1. RbSbS2 [P-1], neutral Rb vacancy (site 1 of 2), 32-atom cell, from the pure elements: GGA-PBEsol defect formation enthalpy ΔH_f 3.4 eV
2. monoclinic UPd2S4 [#15], neutral S on the Pd site, 28-atom supercell, referenced to the pure elements: PET-OMat-S (machine-learned potential) defect formation enthalpy ΔH_f 1.6 eV
3. PbSnSTe [P-1], neutral S-on-Sn antisite, 32-atom cell, from the pure elements: r²SCAN defect formation enthalpy ΔH_f 1.4 eV
4. orthorhombic Ta13Nb3 [#38], neutral Ta vacancy (site 5 of 7), Nb-rich limit, 32-atom supercell: r²SCAN defect formation enthalpy ΔH_f 2.9 eV
5. rhombohedral CaMg2LaAg4 [#166], neutral Mg on the La site, 32-atom supercell, referenced to the pure elements: GGA-PBEsol defect formation enthalpy ΔH_f 0.5 eV
6. rhombohedral BaAg3Te3 [#148], neutral Te vacancy, 28-atom supercell, referenced to the pure elements: r²SCAN defect formation enthalpy ΔH_f 0.7 eV
7. monoclinic Ga6P3As2Sb [#8], neutral Ga vacancy (site 1 of 6), 36-atom supercell, referenced to the pure elements: mBEEF (remark: doubtful: it includes the strain energy of another functional's geometry) defect formation enthalpy ΔH_f 3.9 eV
8. MgCu2Zn10 [P-1], neutral Mg-on-Cu antisite, 26-atom cell, from the pure elements: r²SCAN defect formation enthalpy ΔH_f 0.7 eV
9. trigonal Cu2In3 [#164], neutral In vacancy (6-fold site), In-rich limit, 30-atom supercell: r²SCAN defect formation enthalpy ΔH_f 0.5 eV
10. monoclinic Zr4InN [#10], neutral N vacancy, 24-atom supercell, referenced to the pure elements: PET-MAD-S 1.6 (machine-learned potential) defect formation enthalpy ΔH_f 4.3 eV
11. monoclinic InGa4AsSb4 [#8], neutral As on the Sb site (site 3 of 4), 30-atom supercell, referenced to the pure elements: DFT-LDA (remark: doubtful: it includes the strain energy of another functional's geometry) defect formation enthalpy ΔH_f -0.1 eV
12. tetragonal BaPdSnSi2 [#107], neutral Si on the Sn site, 25-atom supercell, referenced to the pure elements: GGA-PBEsol defect formation enthalpy ΔH_f -0.1 eV